[rev-vdW-DF2] cyclo[C(CC)CCHCCHCH] adsorbed on Ru(10-11) (remark: this method missed its lab check): formation energy w.r.t. CH₄(g) + H₂(g) = 8.03 eV